At the LAK on r2SCAN geometries level, an In atom (neighbours O at 2.09, 2.15, 2.18, 2.25 and 2.57 Å; nearest metal In at 3.20 Å; 2.31 Å from the defect) at an O vacancy (charge +1; the missing O was bonded to 4 In; nearest metals In at 2.2 Å, In at 2.3 Å, In at 2.4 Å and In at 2.7 Å) in amorphous InGaZnO_x (In/Ga/Zn molar ratio 10/1/1) (remark: not checked against measurements; a learned potential made the glass; it may ionize in a larger cell; the isotropic part lacks core polarization; this form is never the stable one in HSE06) shows an isotropic ¹¹⁵In hyperfine coupling of 481 MHz, a principal ¹¹⁵In hyperfine value (smallest in size) of 468 MHz, a principal ¹¹⁵In hyperfine value (middle in size) of 471 MHz and a principal ¹¹⁵In hyperfine value (largest in size) of 504 MHz.
At the r2SCAN+rVV10//rev-vdW-DF2 level, the reaction 3/2 Ir(s) + O3(g) → 3/2 IrO2(s) (remark: not checked against measurements) shows an electronic reaction energy of -6.27 eV, a reaction free energy with each gas at 1 bar (200 °C) of -5.12 eV, a reaction free energy with each gas at 1 bar (300 °C) of -4.90 eV and a reaction free energy with each gas at 1 bar (400 °C) of -4.68 eV.
According to transition-state theory on RPBE//r2SCAN+rVV10, the etch step (*N)2(*NH)SiF + HF(g) → (*N)2SiF2···*NH2 (HF adding across the Si-N back bond (to *NH); biaxially strained by +4%) on β-Si3N4(0001) with 6.0 NH2 and 6.0 NH per nm² (1.62 nm² cell) (remark: r2SCAN+rVV10 missed its lab check on barriers; a higher saddle may lie on the way) has a log10 of the rate of crossing the barrier in s⁻¹ (from the gas at 1 Torr, per free site, 250 °C) of -8.1, a log10 of the rate of crossing the barrier in s⁻¹ (from the gas at 1 Torr, per free site, 600 °C) of -3.9, a log10 of the rate constant of crossing the barrier in s⁻¹ (from the adsorbed state, 25 °C) of -13.5, a log10 of the rate constant of crossing the barrier in s⁻¹ (from the adsorbed state, 250 °C) of -2.4 and a log10 of the rate constant of crossing the barrier in s⁻¹ (from the adsorbed state, 600 °C) of 3.6.
At the CCSD(T)//ωB97X-D3(BJ) level, the SiI3⁻ + I dissociation channel of electron attachment to an isolated SiI4 molecule (remark: not checked against measurements) shows a thermochemical threshold energy at 0 K of -0.52 eV.
At the RPBE//r2SCAN+rVV10 level, the reaction O(surface) + 2 HCl(g) → 2 Cl(surface) + H2O(g) on Al2O3 (amorphous, initially bare) after 2-for-1 substitution of Cl for O at 5.4 O sites per square nanometer (1.11 nm² surface cell) (remark: not checked against measurements; a rebuilt layer, which a real surface needn't reach; one patch of a glass that a learned potential made) shows a mean reaction energy (from zero up to this coverage) of -0.47 eV and a mean reaction energy (from 2.7 per nm² up to this coverage) of 0.12 eV.
At the transition-state theory on ωB97M-V//PBE0-D3(BJ) level, the gas-phase reaction BH2(NiPr2) → BH + HNiPr2 (remark: not checked against measurements; the saddle lies below the separated products; the program warned about an electronic state) shows a log10 of the high-pressure rate constant in s⁻¹ (200 °C) of -36.8, a log10 of the high-pressure rate constant in s⁻¹ (300 °C) of -27.2 and a log10 of the high-pressure rate constant in s⁻¹ (400 °C) of -20.4.
According to PBEsol, polar o-Hf0.5Zr0.5O2 with 6.25% of the cations replaced by La and 1.56% of the O sites left vacant as compensation (ε = -2% (biaxial), (111) film, Hf15Zr15La2O63 SQS supercell, uniform P reversal, oxygen moving across the cation planes via a Pbcm structure) (remark: not checked against measurements) has a switching barrier of 128.2 meV per formula unit, an energy of the reversed state relative to the start, with the dopants left in place of 11.8 meV per formula unit and a spontaneous polarization (half the charge switched along c) of 64.6 μC/cm².
According to HSE06 ΔSCF, a Ga atom (bonded to 1 H at 1.54 Å and 3 N at 1.97 to 2.00 Å; 0.7 Å into the GaN from the interface) in a stack of Si3N4/GaN(1-100) interface (remark: atoms' shifts narrowly missed their lab check; one small model of the interface) has a core-level Ga 2p binding-energy shift (relative to the mean line inside the GaN) of -0.24 eV.